Calculated properties

1. cubic MgMnCuPt (F-43m, #216): HSE (remark: not the ground state) lowest optical phonon frequency at Γ (imaginary shown as negative) 100.9 cm^-1